Calculated properties

At the RPBE//rev-vdW-DF2 level, the reaction SiH3Cl* → SiH3* + Cl* on Si-terminated CoSi2(111) precovered with 2.7 Me-amd per nm² (1.49 nm² cell, Me-amd: N,N'-dimethylacetamidinate) (remark: the layer has a lower arrangement that the search missed; the saddle is mainly another motion than the bond's breaking; the reactant is unbound in this method, so this means little) shows an activation barrier from the adsorbed reactant of 1.27 eV.

At the r2SCAN-D4//ωB97X-D3(BJ) level, the gas-phase abstraction Rh(MeCp)(chd) + OH → Rh(cyclo[CH2CHCHCHCHCH])(MeCp) + H2O (chd: 1,3-cyclohexadiene) (remark: the same calculation in ωB97M-V missed its lab check on activation energies; part of the path wasn't followed, so the barrier may be higher) shows an activation enthalpy at 298 K (from separated reactants, doublet path) of -95.1 kJ/mol.

According to r²SCAN, an O atom (bonded to 4 In; 3.61 Å from the defect) at interstitial H (charge +1; as a hydroxyl; nearest metals In at 2.4 Å, In at 2.4 Å, In at 2.5 Å, In at 2.7 Å and In at 3.5 Å) in In2O3 in the amorphous state (remark: such values missed their lab check; a learned potential made the glass; the structure isn't a minimum in HSE06) has a quadrupole coupling C_Q of ¹⁷O of -1.35 MHz and a field-gradient asymmetry η of 0.24.

At the r2SCAN+rVV10 on r2SCAN geometries level, interstitial Ti in amorphous Si2N2O (charge state +2, E_F at midgap, averaged over the lowest-energy site of each cell) (remark: not checked against measurements; a learned potential made the glass; the guest binds to a flaw of the glass in some cells) shows a solution energy (against bulk Ti) of 0.11 eV and a solution energy (against a free Ti atom) of -4.77 eV.

At the PBEsol on HSE06 geometries level, a W atom occupying an Al lattice site in wurtzite aluminum nitride [#186] (charge 0, spin 3/2, about Cs symmetry, nucleus: N with 3 Al at 1.86 to 1.88 Å and 1 W at 2.18 Å, 2.18 Å from the atom with the most spin) (remark: the ground state is unsure) shows an isotropic ¹⁴N hyperfine coupling a of 7.70 MHz, an axial ¹⁴N hyperfine coupling b (A∥ = a + 2b) of 0.56 MHz, a quadrupole coupling eQVzz/h of ¹⁴N of 0.30 MHz and a net spin on the atom (in its Voronoi cell) of 0.163 electrons.

At the PBE0-D3(BJ)//ωB97X-D3(BJ) level, the product complex of the vapor-phase ligand redistribution Pt(CH2CHCH2)2 + Si2H6 → PtH(CH2CHCH2) + CH2CHCH2SiH2SiH3 (total electron spin 0) (remark: not checked against measurements) shows an enthalpy at 298 K relative to the separated reactants of -96.5 kJ/mol.

At the PBE0-D3(BJ) on r2SCAN+rVV10 geometries level, the reaction Si-O + CH3OH → Si-OCH3 + H-O of one molecule with one Si-O bond in a-SiOCN (11 at.% H, Si40O40N18C10H14 supercell) (for cleavage of one 1.63 Å bond selected for a low transition-state energy, where the attacked Si has 4 O neighbors and the departing O has 2 Si neighbors, with an Si–O–Si angle of 144°) (remark: the same calculation in r2SCAN+rVV10 missed its lab check on reaction energies; the glass is a bond-switching model) shows a reaction energy (from the free gas and the empty glass, negative if favourable) of -0.72 eV.

At the HSE06 level, a vanadium atom occupying a Ga lattice site in monoclinic gallium oxide (charge 0, spin 1, on the Ga site with 6 O at a mean 2.00 Å, about Cs symmetry, nucleus: O with 2 Ga at 1.84 Å and 1 V at 1.95 Å, 1.95 Å from the atom with the most spin) shows a net p spin on the atom (in its PAW sphere) of -0.012 electrons.

According to r2SCAN+rVV10, initially clean Si(100)-p(2×2) with buckled dimers after adsorption of 13.5 S atoms per nm² (surface area of 1.18 nm² per cell) (remark: a rebuilt layer, which a real surface needn't reach) has a mean Bader charge before the modification (surface Si bonded to 1 S of the added atoms) of 0.08 e, a mean Bader charge after the modification (surface Si bonded to 1 S of the added atoms) of 0.64 e, a mean length of the intact back bonds to Si before the modification (surface Si bonded to 1 S of the added atoms) of 2.380 Å and a mean length of the intact back bonds to Si after the modification (surface Si bonded to 1 S of the added atoms) of 2.389 Å.

At the optB88-vdW//rev-vdW-DF2 level, the reaction Ti(N(CH3)2)2Cl2* → Ti(CH3NCH2)(N(CH3)2)Cl2* + H* on Si-terminated C54-TiSi2(111) precovered with 17.6 Ti per nm² (1.36 nm² cell) (remark: the same calculation in rev-vdW-DF2 missed its lab check on clean surfaces' barriers) shows an energy of the transition state relative to the gas-phase reactant of -4.16 eV and an energy of the transition state less that on the clean surface, both relative to the gas of -3.70 eV.

According to ωB97M-V//r2SCAN+rVV10 with a CCSD(T) cluster correction, the etch step (*O)2SiF2 + Cl2(g) → (*O)SiClF2 + *OCl (Cl2 breaking the Si-O back bond; once the site has reacted with 1 HF) on amorphous SiO2 with 4.1 F per nm² (at a site where one Si atom starts bonded to F at 1.56, F at 1.57, O at 1.60, O at 1.60 Å, 1.45 nm² cell) (remark: not checked against measurements; one patch of a glass that a learned potential made; one site of one small amorphous model; the surface is metastable, as it has a lower form) has an adsorption energy before reaction (negative if bound) of -0.29 eV and a reaction energy (from the separated reactants to the product) of 1.37 eV.

At the G0W0@ωB97X-D3(BJ)//ωB97X-D3(BJ) level, gaseous BCl3(NMe3) (name: trichloro(trimethylamine)boron) (remark: not checked against measurements) shows a binding energy of occupied level 13 (counted from the highest, with levels of like energy grouped) of 21.7 eV, a binding energy of occupied level 14 (counted from the highest, with levels of like energy grouped) of 24.1 eV, a binding energy of occupied level 15 (counted from the highest, with levels of like energy grouped) of 24.3 eV, a binding energy of occupied level 16 (counted from the highest, with levels of like energy grouped) of 25.4 eV and a binding energy of occupied level 17 (counted from the highest, with levels of like energy grouped) of 30.7 eV.

According to DD-r2SCAN, an interstitial H atom in cuprite (cuprous oxide) (total spin moment of 0 μB in the +1 charge state and 1 μB in the 0 charge state, with a metastable structure in the +1 charge state) (remark: such values missed their lab check) has an emission width at 0 K (electron capture at charge +1) of 0.15 eV and an emission width at 0 K (hole capture at charge 0) of 0.14 eV.

At the r2SCAN+rVV10//rev-vdW-DF2 level, CH3CH2CH2CH3(ads) → CH3CH2CH2CH2(ads) + H(ads) on the Ir(100) surface (remark: not checked against measurements) shows a reaction energy (each species adsorbed separately) of -0.53 eV.

According to LDA on r2SCAN+rVV10 geometries, a free-standing (-111) slab of monoclinic (P21/c) Hf0.5Zr0.5O2 with 6 cation layers (Hf and Zr in alternate planes, with 2 H2O taken up on each face, doped with 2 La for Hf and 1 O vacancy per 44 Å² cell, dopants in the outermost cation layer at the face with the higher vacuum level before doping) (remark: the same calculation in r2SCAN+rVV10 missed its lab check; includes a lasting rearrangement of the host) has a segregation energy from the film's middle (negative if favorable) of -1.047 eV per La.

According to r2SCAN+rVV10, Zr adatom on free-standing single-layer hexagonal BN with an SW defect (adatom site after deposition from below) (remark: this method missed its lab check; the atom heals the defect) has a height above the sheet's mid-plane of -1.84 Å.

At the RPBE on r2SCAN+rVV10 geometries level, a short-circuited Mo(110)/Hf0.5Zr0.5O2(001)/Mo(110) capacitor with a polar Pca2_1 film (8 cation planes thick, ordered alloy, bcc Mo strained to fit the film, abrupt single-domain model, polarization counted from cubic fluorite, with 1/2 O added and 1/2 H added for each outermost cation at its top interface, at the top electrode) (remark: the same calculation in r2SCAN+rVV10 missed its lab check; includes any change in the interface's bonding) shows a change in the electron barrier on polarization switching (pointing away from the electrode minus toward it) of 0.20 eV.

According to HSE06 on r2SCAN geometries, an In atom (with a share of the trapped electrons; neighbours O at 2.18, 2.19, 2.22, 2.31 and 2.49 Å; nearest metal Ga at 2.79 Å; 4.82 Å from the defect) at an O vacancy holding one H (charge -1; as H on metal; the missing O was bonded to 1 In and 2 Ga; nearest metals Ga at 1.7 Å, In at 2.0 Å, Ga at 3.0 Å, Ga at 3.5 Å and Ga at 3.5 Å) in a-In-Ga-O (cation ratio In:Ga = 1:1) (remark: such values missed their lab check, which had only other elements; a learned potential made the glass; it may ionize in a larger cell; metals trap two of the electrons, and in HSE06 such forms are almost never as stable as charge +1; includes a lasting rearrangement of the glass) has a quadrupole coupling C_Q of ¹¹⁵In of -211 MHz and a field-gradient asymmetry η of 0.56.

At the RPBE on r2SCAN+rVV10 geometries level, a short-circuited Ru(0001)/ZrO2(111)/Ru(0001) capacitor with a polar Pca2_1 film (6 cation planes thick, hcp Ru strained to fit the film, abrupt single-domain model, polarization counted from cubic fluorite, with 1/2 H added for each outermost cation at its top interface, polarized away from the top interface) (remark: the same calculation in HSE06 missed its lab check) shows an electron barrier (interface that the polarization points away from) of 1.52 eV, an electron barrier (interface that the polarization points toward) of 1.65 eV, a hole barrier (interface that the polarization points away from) of 2.39 eV and a hole barrier (interface that the polarization points toward) of 2.26 eV.

According to HSE06, a pair made of an O vacancy defect and a Ga atom occupying a Ti lattice site in rutile titanium dioxide [#136] (charge 0, spin 1/2, about C1 symmetry, nucleus: Ti with 6 O at 1.84 to 2.06 Å, 2.82 Å from the atom with the most spin) (remark: the defect's images may have set the spin's place) has a net spin on the atom (in its Voronoi cell) of 0.087 electrons, a net s spin on the atom (in its PAW sphere) of 0.001 electrons and a net d spin on the atom (in its PAW sphere) of 0.087 electrons.

At the r²SCAN level, normal-density amorphous SiO2 prepared by bond switching with a single Ag interstitial (charge state +2, averaged over the lowest-energy site in each cell) (remark: this method missed its lab check; the glass is a bond-switching model) shows a distance from Ag to its nearest atom of 2.26 Å.

According to RPBE//rev-vdW-DF2, Si3H8* → SiH3SiH2SiH2* + H* on Si-terminated TaSi2(10-12) with 11.8 Si/nm² preadsorbed (in-plane cell area 1.53 nm²) (remark: the reactant is unbound in this method, so this means little) has an activation barrier from the adsorbed reactant of 0.47 eV.

At the RPBE//r2SCAN+rVV10 level, the reaction H2O → OH* + H* (dissociative adsorption) on clean GaN(10-10) (A = 0.99 nm² per surface cell) (remark: not checked against measurements) shows a reaction energy (from the separated reactants to the product) of -1.54 eV and a reaction energy (from the separated reactants to the product, at the best site found) of -1.90 eV.

According to HSE06, an interstitial Pt atom in InAl7N8 [#8] (alloy with ordered site occupancies) (remark: a lower state may be missing; this method missed its lab check on levels) has a zero phonon line (electron capture at charge +1) of 3.21 eV, a relaxation energy (electron capture at charge +1) of 1.07 eV, a mean phonon energy (electron capture at charge +1) of 59 meV, a classical barrier to nonradiative capture (electron capture at charge +1) of 1.08 eV, an emission peak if radiative (electron capture at charge +1) of 2.14 eV and an emission width at 300 K (electron capture at charge +1) of 0.65 eV.

According to PBE0-D3(BJ)/SMD//B3LYP-D4, the aqueous cleavage of the Ge-O bond of Ge(OGeH3)2(OH)-OGeH3 (a cluster model of GeO2) by F⁻ (3 further explicit waters, etchant at 1 mol/L, an alternative to the lowest path found, associative path) (remark: this method missed its lab check) has a Gibbs energy barrier at 25 °C (largest rise from the reactants or any minimum reached first) of 77.4 kJ/mol.

According to PBEsol ΔSCF on r2SCAN+rVV10 geometries, a surface Zn atom (bonded to H and 3 O; 1.0 Å below the adsorbate-free surface's top heavy atom) beside reacted SiHMe3 (split into C3H9Si (on O) and H (on Zn)) on hydroxylated wurtzite ZnO(0001), with 5.6 bridging OH per nm² (coverage 0.92 per nm²) (remark: its lab check passed, but had no case like this; the slab has an unscreened polarization field; the slab's own field lowers the top's lines by roughly 0.2 eV against the substrate's; its calibration, in a metal, may not carry over; other products may be lower) has a core-level Zn 2p3/2 binding energy (from the vacuum level of the adsorbate-free surface, calibrated to one measured line) of 1024.02 eV.

At the LC-ωPBE-D3(BJ)/SMD//B3LYP-D4 level, NH3-facilitated water attack on cluster-modeled ZrO2 (Zr(OH)3-OZr(OH)3) with Zr-O bond rupture in an aqueous medium (with 3 extra water molecules treated explicitly, 1 mol L⁻¹ etchant, via hydrolysis) (remark: this method missed its lab check; includes the metal's uptake of water; the metal may hold too few waters; forms with a further bridge, which can be much lower, were left out) shows a Gibbs energy of the reactant complex relative to the separated reactants (25 °C) of -94.3 kJ/mol and a Gibbs energy of the product complex relative to the separated reactants (25 °C) of -48.3 kJ/mol.

According to r2SCAN with half a core hole, an O atom (neighbours Zn at 1.91 Å (which has 4 O), In at 2.16 Å (5 O), In at 2.24 Å (6 O), In at 2.33 Å (6 O)) in amorphous In-Ga-Zn oxide (In:Ga:Zn = 3:2:1) (defect-free, quenched sample 2, 1 eV broadening, energy scale calibrated to ZnO's measured peak) (remark: not checked against measurements; a learned potential made the glass) has a peak cross-section of the O K-edge absorption (1st of 3 peaks) of 1.31 Mb, a peak cross-section of the O K-edge absorption (2nd of 3 peaks) of 1.08 Mb and a peak cross-section of the O K-edge absorption (3rd of 3 peaks) of 0.40 Mb.

At the r2SCAN+rVV10 on rev-vdW-DF2 geometries level, an ordered monolayer of the carboxylic acid C11H5F17O2 (R-COOH → RCOO* + ½ H2, R = 1H,1H,2H,2H-perfluorodecyl) on clean tungsten (110) surface (2.36 × 10¹⁴ molecules/cm², 1 per cell) (remark: not checked against measurements; a carboxylate has bent over, and binds through its carbon too) shows a reaction energy per molecule (from the uncoated surface and the gas, negative if favourable) of -3.15 eV.

According to transition-state theory with Eckart tunneling on PBE0-D3(BJ)//ωB97X-D3(BJ), the gas-phase abstraction pathway from SiH(CH3)3 + Cl to SiH(CH2)(CH3)2 + HCl has a log10 of the rate constant in cm³ molecule⁻¹ s⁻¹ (100 °C, high-pressure limit) of -9.4, a log10 of the rate constant in cm³ molecule⁻¹ s⁻¹ (200 °C, high-pressure limit) of -9.3, a log10 of the rate constant in cm³ molecule⁻¹ s⁻¹ (300 °C, high-pressure limit) of -9.4 and a log10 of the rate constant in cm³ molecule⁻¹ s⁻¹ (400 °C, high-pressure limit) of -9.5.

According to r2SCAN on r2SCAN+rVV10 geometries, the reaction Si-H + HCl → Si-Cl + H2 of one molecule with one Si-H bond in amorphous Si52N56H16 (a model of Si-rich SiN:H at 13 at.% H concentration) (typical bond, 1.48 Å, Si bonded to 1 H, 2 N, 1 Si, leaving H bonded to 1 Si) (remark: not checked against measurements; the glass is a bond-switching model) has an energy of the molecule beside the bond before it reacts (relative to the free gas and the empty glass) of 0.81 eV.

At the r²SCAN level, wurtzite GaN with Sr on 4.17% of the cation sites and Si on 4.17% of the cation sites (stress-free, one quasi-random Ga44Sr2Si2N48 cell, uniform polarization reversal through the layered hexagonal structure) (remark: the same calculation in r2SCAN+rVV10 missed its lab check; real films switch at far lower fields) shows an intrinsic coercive field from the path's steepest slope (forward) of 42.9 MV/cm and an intrinsic coercive field from the path's steepest slope (backward) of 43.7 MV/cm.